Calculated properties

r2SCAN gives WZrO4F2 (space group P1) a volume of 15.5 Å^3/atom.

r2SCAN+U (U by linear response) gives Pd2MnF6 (space group R3) (element: Pd) an E_g (r2SCAN with its own linear-response U, no V) of 3.91 eV.